crystal & space group & method & remark & result \\
\hline
BaCu₂O₃ & I4₁/amd & r²SCAN+U & not an altermagnet & spin polarisation of the current along its most favourable direction 0.00 %; maximum altermagnetic spin splitting 0.00 eV; average altermagnetic (AM) splitting of opposite-spin bands 0.000 eV \\
LiMo₂O₄ & Imma & r²SCAN+U & not an altermagnet, but too close in energy to one to be ranked & spin polarisation of the current along its most favourable direction 0.00 %; maximum altermagnetic spin splitting 0.00 eV; average altermagnetic (AM) splitting of opposite-spin bands 0.000 eV \\
K₂MoBr₆ & P4/mnc & r²SCAN+U+rVV10 & - & spin polarisation of the current along its most favourable direction 0.00 %; maximum altermagnetic spin splitting 0.00 eV; average altermagnetic (AM) splitting of opposite-spin bands 0.000 eV; energy gain of the most stable altermagnetic configuration over the lowest non-altermagnetic one -0.3 meV per magnetic atom \\
CaMnFeHfO₆ & P2₁ & r²SCAN & not an altermagnet & spin polarisation of the current along its most favourable direction 0.00 %; maximum altermagnetic spin splitting 0.00 eV; average altermagnetic (AM) splitting of opposite-spin bands 0.000 eV \\
La₁₁V₁₂O₃₆ & P1 & r²SCAN+U & not an altermagnet & spin polarisation of the current along its most favourable direction 0.00 %; maximum altermagnetic spin splitting 0.00 eV; average altermagnetic (AM) splitting of opposite-spin bands 0.000 eV \\
BaSm₂Mn₂Sb₄ & I4̄2d & r²SCAN & - & spin polarisation of the current along its most favourable direction 0.00 %; maximum altermagnetic spin splitting 0.00 eV; average altermagnetic (AM) splitting of opposite-spin bands 0.000 eV; energy gain of the most stable altermagnetic configuration over the lowest non-altermagnetic one -4.7 meV per magnetic atom \\
ZrTcO₄ & P2/c & r²SCAN & not an altermagnet & spin polarisation of the current along its most favourable direction 0.00 %; maximum altermagnetic spin splitting 0.00 eV; average altermagnetic (AM) splitting of opposite-spin bands 0.000 eV \\
In₂VO₅ & Pna2₁ & r²SCAN+U & not an altermagnet, but too close in energy to one to be ranked & spin polarisation of the current along its most favourable direction 0.00 %; maximum altermagnetic spin splitting 0.00 eV; average altermagnetic (AM) splitting of opposite-spin bands 0.000 eV \\
CaMnSiO₅ & C2/c & r²SCAN+U & - & spin polarisation of the current along its most favourable direction 0.00 %; maximum altermagnetic spin splitting 0.00 eV; average altermagnetic (AM) splitting of opposite-spin bands 0.000 eV; energy gain of the most stable altermagnetic configuration over the lowest non-altermagnetic one -4.0 meV per magnetic atom \\
BiFe₂SbO₆ & R3 & r²SCAN+U & not an altermagnet & spin polarisation of the current along its most favourable direction 0.00 %; maximum altermagnetic spin splitting 0.00 eV; average altermagnetic (AM) splitting of opposite-spin bands 0.000 eV \\
TiReO₄ & I4₁md & r²SCAN & not an altermagnet & spin polarisation of the current along its most favourable direction 0.00 %; maximum altermagnetic spin splitting 0.00 eV; average altermagnetic (AM) splitting of opposite-spin bands 0.000 eV \\
Mn₂TiO₆ & Pnc2 & r²SCAN+U & not an altermagnet & spin polarisation of the current along its most favourable direction 0.00 %; maximum altermagnetic spin splitting 0.00 eV; average altermagnetic (AM) splitting of opposite-spin bands 0.000 eV \\